Computed values

Crystal, System, Functional, Remark, Zinc-67 quadrupolar coupling C_Q [MHz], Quadrupolar asymmetry
low-density non-crystalline InGaZnO4 (mass density 4.75 g/cm³), "Zn atom (bonded to 4 O at 1.91 to 2.25 Å), defect-free, quenched sample 8", DFT (r2SCAN), such values missed their lab check; a learned potential made the glass, 33.0, 0.46